{"compound": "Sn2O3", "space_group": "P21/c", "method": "r2SCAN", "density [g/cm³]": 6.15, "energy above competing phases [meV/atom]": 8, "cohesive energy [eV/atom]": 4.64}
{"compound": "antiperovskite Y3TlC", "method": "r2SCAN+rVV10", "density [g/cm³]": 6.85, "energy above competing phases [meV/atom]": -169, "cohesive energy [eV/atom]": 5.28, "states at Fermi level [per eV per atom]": 0.05}
{"compound": "Zr2TcAl3", "space_group": "P63/mmc", "method": "r2SCAN", "density [g/cm³]": 5.75, "energy above competing phases [meV/atom]": -21, "cohesive energy [eV/atom]": 5.34, "states at Fermi level [per eV per atom]": 0.53}
{"compound": "Pd5InSe", "space_group": "P4/mmm", "method": "r2SCAN", "density [g/cm³]": 10.40, "energy above competing phases [meV/atom]": 1, "cohesive energy [eV/atom]": 4.04, "states at Fermi level [per eV per atom]": 0.46}
{"compound": "Ti3Zn", "space_group": "P63/mmc", "method": "r2SCAN", "density [g/cm³]": 5.35, "energy above competing phases [meV/atom]": 39, "cohesive energy [eV/atom]": 3.98, "states at Fermi level [per eV per atom]": 0.57}
{"compound": "Ag2SnTe2S", "space_group": "Cc", "method": "r2SCAN", "density [g/cm³]": 5.68, "energy above competing phases [meV/atom]": 26, "cohesive energy [eV/atom]": 2.95}
{"compound": "LiGd5", "space_group": "Pmma", "method": "r2SCAN", "density [g/cm³]": 6.94, "energy above competing phases [meV/atom]": 79, "cohesive energy [eV/atom]": 3.54, "states at Fermi level [per eV per atom]": 0.99}
{"compound": "Heusler LiRhGa2", "method": "r2SCAN", "density [g/cm³]": 7.64, "energy above competing phases [meV/atom]": -8, "cohesive energy [eV/atom]": 3.75}
{"compound": "FeB2O4", "space_group": "Pbcn", "method": "r2SCAN", "density [g/cm³]": 3.32, "energy above competing phases [meV/atom]": 87, "cohesive energy [eV/atom]": 6.18}
{"compound": "ZrMnGe", "space_group": "P-62m", "method": "PBEsol", "density [g/cm³]": 7.58, "energy above competing phases [meV/atom]": 50, "states at Fermi level [per eV per atom]": 0.69}
{"compound": "YCu2Ga2", "space_group": "P4/nmm", "method": "r2SCAN", "density [g/cm³]": 7.03, "energy above competing phases [meV/atom]": 1, "cohesive energy [eV/atom]": 4.00, "states at Fermi level [per eV per atom]": 0.45}
{"compound": "B3 TiC", "experimental value": "TiC (Fm-3m): density 4.9 g/cm³ (fibre); TiC (NaCl type, Fm-3m): cohesive energy 7.33 eV per atom", "method": "r2SCAN", "density [g/cm³]": 3.79, "cohesive energy [eV/atom]": 6.46}
{"compound": "olivine-type Mg2SiS4", "space_group": "Pnma", "system": "no spin", "method": "r2SCAN+rVV10", "density [g/cm³]": 2.46, "cohesive energy [eV/atom]": 4.30}
{"compound": "GaSn2Bi", "space_group": "R3m", "method": "r2SCAN+rVV10", "density [g/cm³]": 6.43, "cohesive energy [eV/atom]": 3.11, "states at Fermi level [per eV per atom]": 0.05}
{"compound": "Sr8Cu7HgF32", "space_group": "Immm", "method": "r2SCAN+U", "density [g/cm³]": 4.70, "energy above competing phases [meV/atom]": 9}
{"compound": "La2Ni5B4", "space_group": "C2/m", "method": "r2SCAN", "density [g/cm³]": 7.34, "energy above competing phases [meV/atom]": 3, "cohesive energy [eV/atom]": 5.56, "states at Fermi level [per eV per atom]": 0.42}